Simulation summary

Calculations on Heusler Ru2HfSn [Fm-3m] (elements: metals) with r2SCAN meta-GGA yield a lowest formation energy of an AB + BA antisite defect pair of 1.38 eV.

With HSE06 hybrid DFT, we obtain for stannite ZnCu2GeSe4 [I-42m, No. 121] a lowest formation energy of an AB + BA antisite defect pair of 0.17 eV.

Calculations on GaNaTe2 [I4/mcm, No. 140] (elements: metals) with r2SCAN+rVV10 yield a lowest formation energy of an AB + BA antisite defect pair of 2.34 eV.

Calculations on ThCdCsPSe2 [Cmcm, No. 63] (elements: metals) with r2SCAN+rVV10 yield a lowest formation energy of an AB + BA antisite defect pair of 3.02 eV.

Calculations on CoFe2 [I4/mmm, No. 139] with r2SCAN meta-GGA yield a lowest formation energy of an AB + BA antisite defect pair of 0.35 eV.

With r2SCAN meta-GGA, we obtain for Co3B [Pnma, No. 62] (elements: metals) a lowest formation energy of an AB + BA antisite defect pair of 2.30 eV.

Calculations on SnSrAs2 [R-3m, No. 166] with r2SCAN+rVV10 yield a lowest formation energy of an AB + BA antisite defect pair of 0.21 eV.

Calculations on Fe2Mn3Si3 [P63/mcm, No. 193] (elements: metals) with r2SCAN meta-GGA yield a lowest formation energy of an AB + BA antisite defect pair of 0.32 eV.

Calculations on La3Fe2Sb6 [P21/m] (elements: metals) with r2SCAN meta-GGA (remark: another defect is cheaper) yield a lowest formation energy of an AB + BA antisite defect pair of 2.68 eV.

With r2SCAN meta-GGA, we obtain for Ca4SnAs4 [P212121] (elements: metals) a lowest formation energy of an AB + BA antisite defect pair of 1.06 eV.

With r2SCAN meta-GGA, we obtain for InSr2N [Cmcm, No. 63] (elements: metals) a lowest formation energy of an AB + BA antisite defect pair of 0.73 eV.